DFT results

At the r²SCAN+rVV10 level, Ccce AuSn4(010) on P21/c ZrO2(11-1), fit 2 (remark: this method failed a lab check: work of separation) shows a work of interfacial separation of 0.581 J/m^2.